formula & symmetry & case & measured & method & ionization potential [eV] \\
\hline
(NS$_2$)(AsF$_6$) & C2/m, monoclinic & (11$\bar{1}$) face & - & r2SCAN+rVV10 & 8.30 \\
LiBeP & P4/nmm & (001) surface & - & r2SCAN+rVV10 & 3.25 \\
alpha-MoO$_3$ & - & (100) face & MoO3 (Pnma): ionisation energy 9.5 eV & r2SCAN+D4 & 8.87 \\
MnTi$_2$O$_5$ & Cmcm, orthorhombic & (023) face & - & r2SCAN+U & 5.63 \\
BaMg$_4$SnBi$_2$ & R$\bar{3}$m, rhombohedral & (10$\bar{1}$4) face & - & r2SCAN meta-GGA & 3.60 \\
C4H11NBr2 & Pnma & (101) surface & - & r2SCAN+rVV10 & 5.76 \\
PdPtS$_2$ & I4$_1$22, tetragonal & (112) face & - & r2SCAN meta-GGA & 5.62 \\
HgTiMoO6 & Pbcn & (010) surface & - & r2SCAN meta-GGA & 6.48 \\
InZrF$_5$ & Cmce, orthorhombic & (100) face & - & r2SCAN meta-GGA & 5.91 \\
Lu2O3 & Pbcn & (100) surface & - & r2SCAN meta-GGA & 4.75 \\
AlGeS & R$\bar{3}$m, rhombohedral & (0001) face & - & r2SCAN+D4 & 4.10 \\
PbZrO$_3$ & P2$_1$/c, monoclinic & (100) face & - & r2SCAN meta-GGA & 5.18 \\
AgGaS2 & Pmc21 & (010) surface & - & r2SCAN meta-GGA & 5.43 \\
Cs4Hg3ZnIn4Te12 & C2/c & (001) surface & - & r2SCAN meta-GGA & 4.64 \\
Ca2AlTaN4 & I-4 & (100) surface & - & r2SCAN meta-GGA & 3.74 \\
KAcS2 & Fd-3m & (100) surface & - & r2SCAN+rVV10 & 4.78 \\
Li$_2$Sr$_4$Ca$_7$Si$_4$S$_{14}$ & P$\bar{3}$m1, trigonal & (0001) face & - & r2SCAN+rVV10 & 3.90 \\
ScGa$_2$RhO$_6$ & P2$_1$/m, monoclinic & (100) face & - & r2SCAN meta-GGA & 5.19 \\
Ga$_2$Te$_5$ & Pnnm, orthorhombic & (010) face & - & r2SCAN+rVV10 & 5.11 \\
AlNbO$_4$ & I4$_1$md, tetragonal & (100) face & - & r2SCAN meta-GGA & 7.82 \\
ferroelectric NaNO$_2$ & - & (110) face & - & r2SCAN+rVV10 & 5.90 \\
Ag2Be17S18 & P-421m & (001) surface & - & r2SCAN meta-GGA & 2.87 \\
AgCu$_2$TaSe$_4$ & P$\bar{4}$2m, tetragonal & (001) face & - & r2SCAN meta-GGA & 4.46 \\
Cs$_2$Ni$_2$W$_3$O$_{12}$ & P2$_1$3, cubic & (100) face & - & r2SCAN+U & 6.37 \\
Cs$_2$SnTe$_4$ & Pnma, orthorhombic & (101) face & - & r2SCAN+rVV10 & 4.23 \\
SrPb4Se5 & I4/m & (130) surface & - & r2SCAN+rVV10 & 4.66 \\
defect pyrochlore TlNbO$_3$ & - & (211) face & - & r2SCAN meta-GGA & 6.08 \\
NOF$_3$ & R3m, rhombohedral & (11$\bar{2}$0) face & - & r2SCAN+rVV10 & 10.09 \\
ZrSn$_2$O$_6$ & Cmmm, orthorhombic & (010) face & - & r2SCAN meta-GGA & 7.38 \\
CaMoO$_4$ & I4$_1$/amd, tetragonal & (100) face & - & r2SCAN meta-GGA & 7.88 \\
BiCuO2 & Pbca & (100) surface & - & r2SCAN+U & 4.35 \\
SiO$_2$ & P$\bar{4}$, tetragonal & (110) face & SiO2 (amorphous): ionisation energy 9.4 eV & DFT (PBEsol) & 6.59 \\